DFT results

With DFT (PBEsol), we obtain for polar orthorhombic (Pca21) Hf0.5Zr0.5O2 with Al on 6.25% of the cation sites, Gd on 6.25% of the cation sites and compensating vacancies on 3.12% of the O sites (stress-free, one quasi-random Hf14Zr14Al2Gd2O62 cell, single domain, axis 1 the long one and 3 along the polarization as counted from fluorite) (remark: not checked against measurements; uncertain, as one strain is very soft; functionals disagree widely) a piezoelectric charge constant d33 of -5.9 pm/V.
With r2SCAN+rVV10, we obtain for charge-compensated Ta-doped polar orthorhombic ZrO2 (Pca2_1) with Ta on 12.5% and vacancies on 3.12% of the cation sites (unstressed, one Zr27Ta4O64 special quasi-random structure, single-domain, long axis labelled 1, positive 3 along the polarization relative to the fluorite parent phase) (remark: not checked against measurements) a piezoelectric charge constant d33 of -3.7 pm/V, a piezoelectric charge constant d31 of -3.3 pm/V, a piezoelectric charge constant d32 of -3.0 pm/V, a piezoelectric charge constant d15 of -3.0 pm/V, a piezoelectric charge constant d24 of 10.6 pm/V and a d33,f piezo coefficient of a clamped thin film (c-axis direction) of -5.69 pm/V.
Calculations on wurtzite Al0.75Sc0.25N alloyed with Lu at 8.33% of the cation sites (stress-free, Al32Sc12Lu4N48 SQS supercell, one configuration, monodomain) with DFT (PBEsol) (remark: the same calculation in r2SCAN+rVV10 missed its lab check) yield a piezoelectric charge constant d33 of 24.7 pm/V, a piezoelectric charge constant d31 of -9.1 pm/V, a piezoelectric charge constant d15 of -2.9 pm/V and a d33,f piezo coefficient of a clamped thin film (c-axis direction) of 12.83 pm/V.
Calculations on Pca21-phase ZrO2 doped with 3.12% Gd and 3.12% Ga (cation-site basis) and containing 1.56% compensating O vacancies (O-site basis) (unstressed, one Zr30GdGaO63 special quasi-random structure, single-domain, long axis labelled 1, positive 3 along the polarization relative to the fluorite parent phase) with DFT-LDA (remark: not checked against measurements) yield a piezoelectric charge constant d33 of -3.1 pm/V, a piezoelectric charge constant d31 of 3.2 pm/V, a piezoelectric charge constant d32 of -4.1 pm/V, a piezoelectric charge constant d15 of 1.4 pm/V, a piezoelectric charge constant d24 of 14.7 pm/V and a d33,f piezo coefficient of a clamped thin film (c-axis direction) of -3.52 pm/V.
Calculations on wurtzite AlN with Be on 8.33% of the cation sites and O on 8.33% of the anion sites (stress-free, one quasi-random Al44Be4N44O4 cell, single domain) with DFT (PBEsol) (remark: the same calculation in r2SCAN+rVV10 missed its lab check) yield a piezoelectric charge constant d33 of 6.2 pm/V, a piezoelectric charge constant d31 of -2.1 pm/V, a piezoelectric charge constant d15 of -2.3 pm/V and a d33,f piezo coefficient of a clamped thin film (c-axis direction) of 5.02 pm/V.
With DFT-LDA, we obtain for polar orthorhombic (Pca21) ZrO2 with Ta on 3.12% of the cation sites and N on 1.56% of the anion sites (stress-free, one quasi-random Zr31TaO63N cell, single domain, axis 1 the long one and 3 along the polarization as counted from fluorite) (remark: not checked against measurements) a piezoelectric charge constant d33 of -3.2 pm/V, a piezoelectric charge constant d31 of -1.0 pm/V, a piezoelectric charge constant d32 of -2.9 pm/V, a piezoelectric charge constant d15 of -2.3 pm/V, a piezoelectric charge constant d24 of 9.1 pm/V and a d33,f piezo coefficient of a clamped thin film (c-axis direction) of -4.51 pm/V.
Calculations on wurtzite Zn0.67Mg0.33O:Y with 4.17% cation-site substitution and 2.08% of cation sites vacant for charge compensation (stress-free, Zn29Mg16Y2O48 SQS supercell, one configuration, monodomain) with HSE06 hybrid DFT (remark: the same calculation in r2SCAN+rVV10 missed its lab check) yield a piezoelectric charge constant d33 of 17.0 pm/V, a piezoelectric charge constant d31 of -6.8 pm/V, a piezoelectric charge constant d15 of -7.6 pm/V and a d33,f piezo coefficient of a clamped thin film (c-axis direction) of 9.28 pm/V.
Calculations on wurtzite GaN with Ca on 8.33% of the cation sites and Ta on 4.17% of the cation sites (stress-free, one quasi-random Ga42Ca4Ta2N48 cell, single domain) with r2SCAN+rVV10 (remark: this method missed its lab check) yield a piezoelectric charge constant d33 of 4.8 pm/V, a piezoelectric charge constant d31 of -2.2 pm/V, a piezoelectric charge constant d15 of -3.7 pm/V and a d33,f piezo coefficient of a clamped thin film (c-axis direction) of 3.21 pm/V.
Calculations on polar orthorhombic (Pca21) HfO2 with Y on 6.25% of the cation sites, Ti on 3.12% of the cation sites and compensating vacancies on 1.56% of the O sites (stress-free, one quasi-random Hf29Y2TiO63 cell, single domain, axis 1 the long one and 3 along the polarization as counted from fluorite) with HSE06 hybrid DFT (remark: not checked against measurements) yield a piezoelectric charge constant d33 of -1.7 pm/V, a piezoelectric charge constant d31 of -6.4 pm/V, a piezoelectric charge constant d32 of -1.6 pm/V, a piezoelectric charge constant d15 of -4.7 pm/V, a piezoelectric charge constant d24 of 5.9 pm/V and a d33,f piezo coefficient of a clamped thin film (c-axis direction) of -3.68 pm/V.
With r2SCAN meta-GGA, we obtain for wurtzite GaN with Zn on 4.17% of the cation sites and Nb on 2.08% of the cation sites (stress-free, one quasi-random Ga45Zn2NbN48 cell, single domain) (remark: the same calculation in r2SCAN+rVV10 missed its lab check) a piezoelectric charge constant d33 of 2.7 pm/V, a piezoelectric charge constant d31 of -1.4 pm/V, a piezoelectric charge constant d15 of -2.9 pm/V and a d33,f piezo coefficient of a clamped thin film (c-axis direction) of 1.99 pm/V.
Calculations on wurtzite-phase GaN in which 4.17% vacancies on the cation sublattice are compensated by 4.17% vacancies on the nitrogen sublattice (fully relaxed Ga46N46 supercell, single-domain) with r2SCAN meta-GGA (remark: not checked against measurements) yield a piezoelectric charge constant d33 of 2.6 pm/V, a piezoelectric charge constant d31 of -2.1 pm/V, a piezoelectric charge constant d15 of -3.5 pm/V and a d33,f piezo coefficient of a clamped thin film (c-axis direction) of 1.61 pm/V.
With r2SCAN+rVV10, we obtain for wurtzite-type GaN with magnesium substituted on 25% and germanium on 25% of the cation sites (stress-free, Ga24Mg12Ge12N48 SQS supercell, one configuration, monodomain) (remark: this method missed its lab check) a piezoelectric charge constant d33 of 3.9 pm/V, a piezoelectric charge constant d31 of -1.9 pm/V, a piezoelectric charge constant d15 of -3.4 pm/V and a d33,f piezo coefficient of a clamped thin film (c-axis direction) of 2.87 pm/V.